Calculated properties

With r2SCAN, we obtain for the (10-10) facet of trigonal GaInNi₄Zr₂ (P-3m1) (7.2 Å slab) a mean distance to the nearest neighbour of 2.426 Å, a distance between the film's outermost nuclei of 5.847 Å and a shortest distance between two atoms of 2.306 Å.
With r2SCAN, we obtain for the (100) facet of tetragonal Ni₂PtRu (I-4m2) (5.4 Å slab) a mean distance to the nearest neighbour of 2.519 Å, a distance between the film's outermost nuclei of 3.555 Å and a shortest distance between two atoms of 2.501 Å.
Calculations on the (001) facet of orthorhombic IrScY (Pnma) (12.8 Å slab) with r2SCAN yield a mean distance to the nearest neighbour of 2.698 Å, a distance between the film's outermost nuclei of 11.74 Å and a shortest distance between two atoms of 2.610 Å.
Calculations on the (001) facet of orthorhombic Ni₂YZn (Pmma) (19.6 Å slab) with r2SCAN yield a mean distance to the nearest neighbour of 2.493 Å, a distance between the film's outermost nuclei of 17.42 Å and a shortest distance between two atoms of 2.408 Å.
With r2SCAN, we obtain for the (101) facet of tetragonal AgPd₅ (P4/mmm) (10.7 Å slab) a mean distance to the nearest neighbour of 2.701 Å, a distance between the film's outermost nuclei of 9.621 Å and a shortest distance between two atoms of 2.634 Å.
Calculations on the (110) facet of cubic AlCuPt (F-43m) (4.1 Å slab) with r2SCAN yield a mean distance to the nearest neighbour of 2.442 Å, a distance between the film's outermost nuclei of 2.187 Å and a shortest distance between two atoms of 2.399 Å.
Calculations on the (11-20) facet of hexagonal GeMoRu (P-6m2) (8.4 Å slab) with r2SCAN yield a mean distance to the nearest neighbour of 2.506 Å, a distance between the film's outermost nuclei of 6.812 Å and a shortest distance between two atoms of 2.392 Å.
With r2SCAN, we obtain for the (10-10) facet of hexagonal LaMgZn (P-62m) (19.1 Å slab) a mean distance to the nearest neighbour of 2.947 Å, a distance between the film's outermost nuclei of 18.02 Å and a shortest distance between two atoms of 2.792 Å.
With r2SCAN, we obtain for the (110) facet of tetragonal Pd₂RuSc₃ (P4/mmm) (9.1 Å slab) a mean distance to the nearest neighbour of 2.719 Å, a distance between the film's outermost nuclei of 6.978 Å and a shortest distance between two atoms of 2.628 Å.
With r2SCAN, we obtain for the (001) facet of orthorhombic ScZn₃Zr (Cmcm) (8.5 Å slab) a mean distance to the nearest neighbour of 2.645 Å, a distance between the film's outermost nuclei of 6.603 Å and a shortest distance between two atoms of 2.405 Å.
With HSE06, we obtain for the (010) surface of Cd2Zn3S5 (Cm) (3.9 Å film) a mean distance to the nearest neighbour of 2.301 Å, a distance between the film's outermost nuclei of 2.638 Å and a shortest distance between two atoms of 2.255 Å.
With r2SCAN, we obtain for the (001) facet of orthorhombic AuIn (Cmcm) (8.5 Å slab) a mean distance to the nearest neighbour of 2.803 Å, a distance between the film's outermost nuclei of 6.480 Å and a shortest distance between two atoms of 2.794 Å.
With r2SCAN, we obtain for the (110) facet of tetragonal CGeSi (I4₁md) (3.6 Å slab) a mean distance to the nearest neighbour of 1.808 Å, a distance between the film's outermost nuclei of 2.665 Å and a shortest distance between two atoms of 1.373 Å.
Calculations on the (11-20) facet of trigonal TaTiW (P3m1) (6.8 Å slab) with r2SCAN yield a mean distance to the nearest neighbour of 2.688 Å, a distance between the film's outermost nuclei of 4.443 Å and a shortest distance between two atoms of 2.662 Å.
With PBEsol, we obtain for a (110) thin film of silver(I) bromide (≈14 Å thick, Ag → Na substitution at the outermost Ag sites) a mean distance to the nearest neighbour of 2.813 Å, a height between the outermost atoms of 12.36 Å and a distance from a replaced site to the nearest atom of the rest of the film of 2.803 Å.
With r2SCAN, we obtain for the (100) facet of tetragonal As₄Hg₂SiSn (I-4) (9.0 Å slab) a mean distance to the nearest neighbour of 2.522 Å, a distance between the film's outermost nuclei of 8.637 Å and a shortest distance between two atoms of 2.380 Å.
With r2SCAN, we obtain for the (010) facet of orthorhombic Ba₂GeSn (Amm2) (10.3 Å slab) a mean distance to the nearest neighbour of 3.059 Å, a distance between the film's outermost nuclei of 8.292 Å and a shortest distance between two atoms of 2.755 Å.
Calculations on the (101) facet of tetragonal B₂BaIr₂ (I4/mmm) (11.1 Å slab) with r2SCAN yield a mean distance to the nearest neighbour of 2.246 Å, a distance between the film's outermost nuclei of 9.893 Å and a shortest distance between two atoms of 1.980 Å.
With PBEsol, we obtain for a (110) thin film of MoNbTaW (≈9 Å thick, Mo → Cu substitution at the outermost Mo sites) a mean distance to the nearest neighbour of 2.642 Å, a height between the outermost atoms of 6.621 Å and a distance from a replaced site to the nearest atom of the rest of the film of 2.615 Å.
With r2SCAN, we obtain for the (110) facet of tetragonal Ga₂NiV (P4/mmm) (5.7 Å slab) (remark: doubtful) a mean distance to the nearest neighbour of 2.504 Å, a distance between the film's outermost nuclei of 4.125 Å and a shortest distance between two atoms of 2.420 Å.
With r2SCAN, we obtain for the (001) facet of B31 rhodium germanide (9.7 Å slab) a mean distance to the nearest neighbour of 2.445 Å, a distance between the film's outermost nuclei of 8.395 Å and a shortest distance between two atoms of 2.433 Å.
Calculations on the (100) facet of monoclinic Al₂Ga₃InP₆ (C2) (11.7 Å slab) with HSE06 yield a mean distance to the nearest neighbour of 2.361 Å, a distance between the film's outermost nuclei of 10.46 Å and a shortest distance between two atoms of 2.327 Å.
Calculations on the (110) facet of orthorhombic MoTi₃ (Imma) (4.5 Å slab) with PBEsol yield a mean distance to the nearest neighbour of 2.508 Å, a distance between the film's outermost nuclei of 2.098 Å and a shortest distance between two atoms of 2.470 Å.
Calculations on the (010) facet of monoclinic Al₂As₄Ba₂Mg (C2/m) (6.1 Å slab) with r2SCAN yield a mean distance to the nearest neighbour of 2.619 Å, a distance between the film's outermost nuclei of 4.373 Å and a shortest distance between two atoms of 2.296 Å.
With HSE06, we obtain for the (10-10) facet of trigonal Ba₂F₆Mg (P-3m1) (19.9 Å slab) a mean distance to the nearest neighbour of 2.156 Å, a distance between the film's outermost nuclei of 18.44 Å and a shortest distance between two atoms of 1.934 Å.
With r2SCAN, we obtain for the (100) facet of tetragonal Ba₅Sr₄ (I4/mmm) (7.2 Å slab) a mean distance to the nearest neighbour of 4.282 Å, a distance between the film's outermost nuclei of 4.979 Å and a shortest distance between two atoms of 4.214 Å.
Calculations on the (10-10) facet of trigonal Na₆OTe₂ (P-3m1) (5.9 Å slab) with HSE06 yield a mean distance to the nearest neighbour of 2.512 Å, a distance between the film's outermost nuclei of 3.941 Å and a shortest distance between two atoms of 2.241 Å.
With r2SCAN, we obtain for the (001) facet of orthorhombic AgCa₂N (Cmcm) (4.9 Å slab) a mean distance to the nearest neighbour of 2.499 Å, a distance between the film's outermost nuclei of 2.510 Å and a shortest distance between two atoms of 2.344 Å.
Calculations on the (100) facet of tetragonal aluminum antimonide (P4₂/mnm) (11.2 Å slab) with HSE06 yield a mean distance to the nearest neighbour of 2.645 Å, a distance between the film's outermost nuclei of 7.873 Å and a shortest distance between two atoms of 2.605 Å.
With PBEsol, we obtain for the (010) facet of monoclinic BaInZn (C2/m) (5.0 Å slab) a mean distance to the nearest neighbour of 2.852 Å, a distance between the film's outermost nuclei of 3.187 Å and a shortest distance between two atoms of 2.462 Å.
Calculations on the (010) facet of monoclinic Mg₆SSe₅ (C2/m) (17.2 Å slab) with HSE06 yield a mean distance to the nearest neighbour of 2.626 Å, a distance between the film's outermost nuclei of 15.55 Å and a shortest distance between two atoms of 2.466 Å.
Calculations on the (110) surface of Mn4FePtNi4 (P4mm) (8.2 Å film) with PBEsol yield a mean distance to the nearest neighbour of 2.430 Å, a distance between the film's outermost nuclei of 6.540 Å and a shortest distance between two atoms of 2.356 Å.